Simulation summary

SevenNet-l3i5 (machine-learned potential) run on Pt5NiGe3 (space group Amm2) (remark: without LO-TO splitting) finished: highest phonon wavenumber at q = 0 (without LO–TO splitting) = 262 cm^-1
PET-OMat-S (machine-learned potential) run on UWB4 (space group No. 65), (001) in-plane biaxial strain of +2% finished: strain energy per atom = 10.31 meV per atom, average in-plane stress (σ_xx + σ_yy)/2 (tensile > 0) = 7.665 GPa
LDA run on CaLiGa3 (space group I-4m2), -1.5% uniaxial strain along [100] finished: near-Fermi-level density of states (DOS, window half-width ≈ 0.2 eV) = 0.350 states/eV per atom, strain energy per atom = 1.185 meV per atom, uniaxial stress (+ tensile, − compressive) = -1.257 GPa
HSE12s run on CaPdAl6 (space group No. 123) finished: near-Fermi-level density of states (DOS, window half-width ≈ 0.2 eV) = 0.248 states/eV per atom
r²SCAN+SOC run on Nb6AlGa (space group No. 200) finished: mean atomic volume = 17.3 Å^3/atom
r²SCAN run on Ti8C2N3 (space group C2/m) finished: smallest first-neighbour distance of carbon = 2.097 Å, largest C–ligand distance in the first coordination shell = 2.133 Å
GGA-PBEsol run on Co6GaAl5 (space group No. 65) finished: formation energy per atom = -0.57 eV/atom
r²SCAN run on NbPt (space group No. 221) finished: near-Fermi-level density of states (DOS, window half-width ≈ 0.2 eV) = 1.455 states/eV per atom, mean magnitude of the group velocity on the Fermi surface = 4.559 10⁵ m/s
GGA-PBEsol run on CoIn2Ni9 (space group No. 123) finished: D_calc = 9.585 g/cm3, mean NN distance = 2.492 Å, a-axis lattice constant = 3.618 Å, c lattice constant = 10.81 Å, In-site bond length averaged over the 12 nearest neighbours = 2.599 Å
HSE run on Y5Rh2O12 (space group No. 12), external pressure of 16 GPa finished: magnetic moment = 0.16 Bohr magnetons per atom
MACE-MPA-0 (machine-learned potential) run on Mg4BiSe2Cl (space group No. 139) finished: formation energy per atom = -0.90 eV/atom
r²SCAN run on V2Cr3 (space group I4/mmm) (remark: doubtful: the reference from which the result counts may be unsound) finished: formation energy per atom = 0.07 eV/atom
GGA-PBEsol run on Mo2Rh3Co3 (space group Amm2) finished: calculated electronic band gap = 0.00 eV
r²SCAN run on K2Ti2O5 (space group No. 12) finished: formation energy per atom = -2.95 eV/atom
r²SCAN run on CsSnI2Br (space group Pmmm), started as P21/m finished: mean atomic volume = 44.3 Å^3/atom
LDA run on Zr8Fe3Pt (space group No. 21), +2.4% shear deformation between [001] and [010] finished: near-Fermi-level density of states (DOS, window half-width ≈ 0.4 eV) = 1.107 states/eV per atom
HSE run on Mg2AlBiO6 (space group No. 146), (0001) in-plane biaxial strain of +0.8% finished: effective mass of electrons = 0.43 m_0
MACE-MPA-0 (machine-learned potential) run on LuInOSe2 (space group No. 129) finished: formation energy per atom = -1.81 eV/atom
r²SCAN+SOC run on GdCr2Ge2 (space group No. 139), lattice parameters set to NpCr2Ge2 values finished: magnetic moment = 1.40 Bohr magnetons per atom
HISS run on K2Li2HfTe4 (space group No. 12) (remark: doubtful) finished: effective mass of electrons = 0.38 m_0
rev-vdW-DF2 run on Re4Se3Te5 (space group No. 8) finished: mean atomic volume = 23.3 Å^3/atom
HSE06+BSE run on CdSiO3 (space group No. 148), lattice parameters set to ZnSiO3 values finished: refractive index at 589 nm including excitonic effects = 1.867; vs experiment: unstrained CdSiO3 (orthorhombic): refractive index = 1.739 (at 589 nm, single value)
HSE run on SiC2N4 (space group Pn-3m), +3% biaxial strain in the (001) plane, other dimensions held finished: mean NN distance = 1.286 Å, smallest first-neighbour distance of carbon = 1.214 Å, largest C–ligand distance in the first coordination shell = 1.214 Å
LDA+U run on KMnVF6 (space group No. 149), (0001) in-plane biaxial strain of -1% finished: maximum local spin moment = 4.661 Bohr magnetons
vdW-DF-cx run on GeAs2 (space group No. 205) finished: mean atomic volume = 20.7 Å^3/atom
HLE17 run on Zr2Cu3AgSn4 (space group No. 21) finished: near-Fermi-level density of states (DOS, window half-width ≈ 0.2 eV) = 0.504 states/eV per atom
MVS run on Sc4SbTe4 (space group No. 87) finished: near-Fermi-level density of states (DOS, window half-width ≈ 0.2 eV) = 0.364 states/eV per atom
rVV10 run on Fe2CoGe (space group No. 123) finished: formation energy per atom = -0.03 eV/atom
r²SCAN run on Na2HgSnCl6 (space group No. 146) (remark: without LO-TO splitting) finished: highest phonon wavenumber at q = 0 (without LO–TO splitting) = 235 cm^-1
r²SCAN run on Cu5S (space group No. 12) finished: elastic-constant Debye temperature T_D = 272.5 K
GGA-PBEsol run on Ba2Mg4AlSn3 (space group No. 115) finished: formation energy per atom = -0.45 eV/atom
GGA-PBEsol run on ZrVCu2Sn4 (space group No. 99) finished: near-Fermi-level density of states (DOS, window half-width ≈ 0.2 eV) = 0.440 states/eV per atom, VRH shear modulus G = 46.21 GPa, VRH Young's modulus = 121.3 GPa, stiffness matrix element C11 = 169.9 GPa, stiffness matrix element C12 = 87.78 GPa, stiffness matrix element C13 = 75.89 GPa